First-principles data

Hf₈ZnCd₃Ca₄O₂₄ (#26), (010) surface; r2SCAN; γ_surf: 1.42 J/m²
Al₂FeWSi₂ (#22), (111) surface, nonmagnetic calculation; r2SCAN (remark: may be polar); γ_surf: 2.02 J/m²
Li4HgSn3F18 (R-3), (10-11) surface; r2SCAN+rVV10; γ_surf: 0.62 J/m²
InIrRuHf (#216), (111) surface; PBEsol; γ_surf: 2.60 J/m²
Mo₂TiP (#121), (310) surface; r2SCAN; γ_surf: 2.20 J/m²
Ca₃B₂N₄ (#221), (321) surface; r2SCAN+rVV10 (remark: perhaps lowered by a distortion); γ_surf: 1.45 J/m²
Ag₁₂Pd₃Mg₂Ba₂ (#166), (011̄5) surface; r2SCAN; γ_surf: 0.91 J/m²
bismutocolumbite (NbBiO₄), (101) surface; r2SCAN; γ_surf: 0.71 J/m²
Nb₃BaO₆ (#71), (011) surface; r2SCAN; γ_surf: 0.23 J/m²
Sc₅Pd₇Cs₅Te₁₉ (#156), (0001) surface; r2SCAN+rVV10; γ_surf: 0.21 J/m²
Cu₂La₃Sb₄ (#122), (100) surface; r2SCAN; γ_surf: 0.87 J/m²
Lu3Ru2In (Cmcm), (010) surface; r2SCAN+rVV10; γ_surf: 1.49 J/m²
tetragonal scheelite BiVO4 (I41/a), (101) surface; r2SCAN+rVV10; γ_surf: 0.64 J/m²
MgTiV4O9 (P-3), (10-13) surface; r2SCAN; γ_surf: 1.56 J/m²
ZnMgLi₂P₂ (#122), (102) surface; r2SCAN; γ_surf: 0.75 J/m²
CuCrP2S6 (P21/c), (001) surface; r2SCAN+rVV10; γ_surf: 0.16 J/m²
TaTiN₂ (#123), (210) surface; r2SCAN; γ_surf: 1.78 J/m²
Cs₄TeO₅ (#79), (100) surface; r2SCAN+rVV10; γ_surf: 0.47 J/m²
BaGe (#14), (100) surface; r2SCAN; γ_surf: 0.38 J/m²
Cs5Rb10Cu15SbO4(AsO4)9 (Cm), (150) surface; r2SCAN (remark: may be polar); γ_surf: 0.47 J/m²
Pt11Ge6 (Imm2), (101) surface; r2SCAN; γ_surf: 1.14 J/m²
Re₂MgN₄ (#58), (110) surface; r2SCAN; γ_surf: 2.32 J/m²
Ir₄Y₅Ge₁₀ (#127), (001) surface; r2SCAN; γ_surf: 1.49 J/m²
HfTl (Cmcm), (010) surface; PBEsol; γ_surf: 0.84 J/m²